Calculated properties

Within r2SCAN+rVV10, C14H10ClN3O3S (space group P-1) is found to have a hole mass 7° off the bc-plane normal of 38 m_0.

Within r2SCAN meta-GGA, U2Sn2S7 (space group Imm2) is found to have a c-axis hole mass mh,c of 0.81 m_0, a hole effective mass along b of 1.4 m_0 and a hole effective mass along [100] of 3.0 m_0.

C9H10Br3NO (space group P-1) was studied in r2SCAN+rVV10, where its valence-band hole effective mass at an angle of 13° to c equals 5.3 m_0, its hole mass 13° off the bc-plane normal equals 10 m_0 and its mh* (26° from b) equals 18 m_0.

Within r2SCAN meta-GGA, LiLaCe2N4 (space group Cmcm) is found to have a hole effective mass along [100] of 0.81 m_0, a hole effective mass along b of 1.0 m_0 and a c-axis hole mass mh,c of 2.8 m_0.

Li2Pu2Br7 (space group P-1) was studied in r2SCAN+rVV10, where its hole effective mass at 10° from [110] equals 18 m_0.

K2MnCr2S6 (space group C2/m) was studied in r2SCAN meta-GGA, where its hole effective mass along [100] equals 3.4 m_0, its hole effective mass along b equals 3.5 m_0 and its effective mass of holes along c* equals 46 m_0.

LiBiW2O8 (space group P2/c) was studied in r2SCAN meta-GGA, where its hole mass 4° off the ab-plane normal equals 0.40 m_0, its hole effective mass at 4° from the a axis equals 0.82 m_0 and its hole effective mass along b equals 1.1 m_0.

C9H11CdClN6O (space group P-1) was studied in r2SCAN+rVV10, where its hole mass 10° off the ab-plane normal equals 16 m_0 and its hole effective mass at 17° from the a axis equals 43 m_0.

C11H15ClN4O2 (space group P-1) was studied in r2SCAN+rVV10, where its mh* (4° from b) equals 3.0 m_0, its valence-band hole effective mass at an angle of 18° to c equals 7.3 m_0 and its hole mass 13° off the bc-plane normal equals 11 m_0.

Sr6BiFe(BO3)6 (space group R-3) was studied in r2SCAN+U, where its hole effective mass in the ab plane equals 20 m_0 and its c-axis hole mass mh,c equals 1.9 m_0.

Within r2SCAN meta-GGA, La5B4N9 (space group Pbcm) is found to have a c-axis hole mass mh,c of 1.8 m_0, a hole effective mass along [100] of 3.6 m_0 and a hole effective mass along b of 3.8 m_0.

Within r2SCAN+rVV10, C15H11FO (space group Cc) is found to have a c-axis hole mass mh,c of 5.1 m_0 and a hole effective mass along b of 23 m_0.

AuScO2 (space group P6_3/mmc) was studied in r2SCAN meta-GGA, where its hole effective mass in the ab plane equals 0.51 m_0 and its c-axis hole mass mh,c equals 3.7 m_0.

Sr4SnI4 (space group C2/m) was studied in r2SCAN+rVV10, where its hole effective mass along b equals 0.25 m_0, its hole mass 13° off the bc-plane normal equals 7.3 m_0 and its valence-band hole effective mass at an angle of 13° to c equals 11 m_0.

Within r2SCAN+rVV10, ordered ZrBr0.5Cl2.5 (space group Amm2) is found to have a hole effective mass along [100] of 0.096 m_0.

Rb3NaCr2Cl9 (space group P-3m1) was studied in r2SCAN+U+rVV10, where its hole effective mass in the ab plane equals 1.9 m_0 and its c-axis hole mass mh,c equals 2.2 m_0.